Computed values

the aqueous cleavage of the Al-P bond of Al(OH)2(H2O)-PH2 (a cluster model of AlP) by water, 3 further explicit waters, in pure water, an alternative to the lowest path found, hydrolysis | ωB97M-V/C-PCM//B3LYP-D4 (remark: this method missed its lab check; the metal has fewer neighbors than in many solids, so may react far more easily than its film; the metal may hold too few waters; ωB97M-V's barriers on metals are below measured ones) | Gibbs energy of activation at 25 °C taken as the largest increase from the reactants or any preceding minimum 49.5 kJ/mol
the aqueous cleavage of the Hf-O bond of Hf(OH)3-OZr(OH)3 (a cluster model of doped or mixed HfO2) by F⁻, 3 further explicit waters, etchant at 1 mol/L, a path on which the metal first binds the new group | r2SCAN-D4/SMD//B3LYP-D4 (remark: this method missed its lab check; the metal has fewer neighbors than in many solids, so may react far more easily than its film; the metal may hold too few waters; ωB97M-V's barriers on metals are below measured ones; forms with a further bridge, which can be much lower, were left out) | Gibbs energy of activation at 25 °C taken as the largest increase from the reactants or any preceding minimum 51.0 kJ/mol | log10(k_Eyring/s⁻¹) per bond at 25 °C with 1 mol/L etchant 3.9
Si–Ge bond cleavage in SiF3-Ge(SiH3)3 (a cluster model of SiGe) by OH⁻ in aqueous solution, 3 extra explicit H2O, [etchant] = 1 M, associative pathway | ωB97M-V/C-PCM//B3LYP-D4 (remark: this method missed its lab check; rough, as its top isn't a saddle; ωB97M-V's barriers for Ge and SiGe are far above those from measured etch rates) | Gibbs energy of activation at 25 °C taken as the largest increase from the reactants or any preceding minimum 38.6 kJ/mol | log10(k_Eyring/s⁻¹) per bond at 25 °C with 1 mol/L etchant 6.0
aqueous In(OH)F(H2O)-OIn(OH)2(H2O) + HCl reaction (In–O cleavage, In2O3 cluster model), with 3 extra waters treated explicitly, 1 mol L⁻¹ preassembled etchant, metal first coordinates the incoming group | ωB97M-V/SMD//B3LYP-D4 (remark: this method missed its lab check; the metal has fewer neighbors than in many solids, so may react far more easily than its film; the metal may hold too few waters; ωB97M-V's barriers on metals are below measured ones; forms with a further bridge, which can be much lower, were left out) | Gibbs energy of activation at 25 °C taken as the largest increase from the reactants or any preceding minimum 39.8 kJ/mol | log10 k (Eyring, per bond, k in s⁻¹, 25 °C, 1 M preassociated etchant) 5.8
hydrolytic cleavage of the silicon–oxygen bond of the SiO2 model compound SiF3-OSiH3 by H2O in an aqueous medium, associative route in pure H₂O, 6 explicit waters in addition to the reactants | r2SCAN-D4/SMD//B3LYP-D4 (remark: this method missed its lab check; rough, as its top isn't a saddle) | maximum Gibbs energy rise from the reactants or any on- or off-path minimum to a later transition state at 25 °C 28.5 kJ/mol | decadic logarithm of the Eyring–Polanyi rate per bond in s⁻¹ at 25 °C in neat water 7.8
hydrolysis of the Si–N bond in the silicon nitride cluster model Si(NH2)3-NH2 by water in aqueous solution, associative route in pure H₂O, 6 explicit waters in addition to the reactants | ωB97M-V/C-PCM//B3LYP-D4 (remark: this method missed its lab check; ωB97M-V's Si-N barriers are far below those from measured etch rates) | Gibbs energy of activation at 25 °C taken as the largest increase from the reactants or any preceding minimum 86.9 kJ/mol | decadic logarithm of the Eyring–Polanyi rate per bond in s⁻¹ at 25 °C in neat water -2.4
oxalic acid cleavage of the Al-N bond in Al(OH)2(H2O)-NHAl(OH)2(H2O), a cluster model of AlN, in aqueous solution, 3 extra explicit H2O, [etchant] = 1 M, incoming ligand coordinates to the metal first | ωB97M-V/C-PCM//B3LYP-D4 (remark: this method missed its lab check; the metal has fewer neighbors than in many solids, so may react far more easily than its film; the metal may hold too few waters; ωB97M-V's barriers on metals are below measured ones; forms with a further bridge, which can be much lower, were left out) | Gibbs energy of activation at 25 °C taken as the largest increase from the reactants or any preceding minimum 70.3 kJ/mol | log10(k_Eyring/s⁻¹) per bond at 25 °C with 1 mol/L etchant 0.5
the aqueous cleavage of the Si-Cl bond of Si(SiH3)3-Cl (a cluster model of silicon after a halogen's etch) by acid hydrolysis with H3O⁺, no further explicit waters, etchant at 1 mol/L, direct path with no adduct | r2SCAN-D4/SMD//B3LYP-D4 (remark: this method missed its lab check; with so few waters the barrier may be far off) | Gibbs energy of activation at 25 °C taken as the largest increase from the reactants or any preceding minimum 184.7 kJ/mol | log10(k_Eyring/s⁻¹) per bond at 25 °C with 1 mol/L etchant -19.6
In–O bond cleavage in In(OH)2(H2O)-OIn(OH)2(H2O) (a cluster model of In2O3) by H2PO4⁻ in aqueous solution, 3 extra explicit H2O, [etchant] = 1 M, incoming ligand coordinates to the metal first | ωB97M-V/C-PCM//B3LYP-D4 (remark: this method missed its lab check; the metal has fewer neighbors than in many solids, so may react far more easily than its film; the metal may hold too few waters; ωB97M-V's barriers on metals are below measured ones; forms with a further bridge, which can be much lower, were left out) | Gibbs energy of activation at 25 °C taken as the largest increase from the reactants or any preceding minimum 43.0 kJ/mol | log10(k_Eyring/s⁻¹) per bond at 25 °C with 1 mol/L etchant 5.3
Si–Si bond cleavage in the silicon cluster model SiF3-SiF3 by OH⁻ in aqueous solution, 3 extra explicit H2O, [etchant] = 1 M, associative pathway | LC-ωPBE-D3(BJ)/SMD//B3LYP-D4 (remark: this method missed its lab check) | Gibbs energy of activation at 25 °C taken as the largest increase from the reactants or any preceding minimum 58.6 kJ/mol | log10(k_Eyring/s⁻¹) per bond at 25 °C with 1 mol/L etchant 2.5
aqueous YCl2(H2O)-OY(OH)2(H2O) + HCl reaction (Y–O cleavage, Y2O3 cluster model), alternative to the lowest reaction path found, bond from metal to entering group formed first, 3 extra explicit waters, c(etchant) = 1 mol/L, etchant fragments already together | ωB97M-V/C-PCM//B3LYP-D4 (remark: this method missed its lab check; the metal has fewer neighbors than in many solids, so may react far more easily than its film; the metal may hold too few waters; ωB97M-V's barriers on metals are below measured ones; forms with a further bridge, which can be much lower, were left out) | Gibbs energy of activation at 25 °C taken as the largest increase from the reactants or any preceding minimum 77.9 kJ/mol
hydrolytic cleavage of the silicon–germanium bond of the SiGe model compound Si(GeH3)(OH)2-GeH3 by H2O in an aqueous medium, 1 M etchant, no further explicit water, direct path not via an adduct | LC-ωPBE-D3(BJ)/SMD//B3LYP-D4 (remark: this method missed its lab check; ωB97M-V's barriers for Ge and SiGe are far above those from measured etch rates) | Gibbs energy of activation at 25 °C taken as the largest increase from the reactants or any preceding minimum 143.0 kJ/mol | decadic logarithm of the Eyring–Polanyi rate per bond in s⁻¹ at 25 °C in neat water -12.3
Si etch reaction in which HF2⁻(aq) accompanied by NH4⁺(aq) cleaves the Si-Si bond of the model cluster SiH2(OH)-SiH3, associative reaction path, 1 M etchant as a preformed complex, 3 added explicit waters | ωB97M-V/SMD//B3LYP-D4 (remark: this method missed its lab check; rough, as its top isn't a saddle) | Gibbs energy of activation at 25 °C taken as the largest increase from the reactants or any preceding minimum 72.7 kJ/mol | log10 k (Eyring, per bond, k in s⁻¹, 25 °C, 1 M preassociated etchant) 0.1
Ge-Si bond oxidation by H2O2 + F⁻ (aqueous, SiGe cluster model Ge(SiH3)3-SiH3), cluster + 3 explicit waters, 1 mol dm⁻³ etchant as a preassociated complex, competing non-lowest path, multistep oxidation | PBE0-D3(BJ)/SMD//B3LYP-D4 (remark: this method missed its lab check; rough, as a constrained structure stands in for a saddle; ωB97M-V's barriers for Ge and SiGe are far above those from measured etch rates) | Gibbs energy of activation at 25 °C taken as the largest increase from the reactants or any preceding minimum 82.4 kJ/mol
Si–Ge bond cleavage in SiH2F-GeH3 (a cluster model of SiGe) by OH⁻ in aqueous solution, 3 extra explicit H2O, [etchant] = 1 M, associative pathway | ωB97M-V/SMD//B3LYP-D4 (remark: this method missed its lab check; rough, as its top isn't a saddle; ωB97M-V's barriers for Ge and SiGe are far above those from measured etch rates) | Gibbs energy of activation at 25 °C taken as the largest increase from the reactants or any preceding minimum 30.3 kJ/mol | log10(k_Eyring/s⁻¹) per bond at 25 °C with 1 mol/L etchant 7.5 | log10 k_Eyring (second order, per bond, k in L mol⁻¹ s⁻¹, dilute limit, 25 °C) 7.5
the aqueous cleavage of the Si-Si bond of Si(OH)3-Si(SiH3)3 (a cluster model of silicon) by water, 3 further explicit waters, in pure water, an alternative to the lowest path found, associative path | LC-ωPBE-D3(BJ)/SMD//B3LYP-D4 (remark: this method missed its lab check) | Gibbs energy of activation at 25 °C taken as the largest increase from the reactants or any preceding minimum 88.7 kJ/mol